Calculated properties

Y₂TeO₆ (#150) was studied in r2SCAN, where its bulk modulus B_0 equals 131 GPa.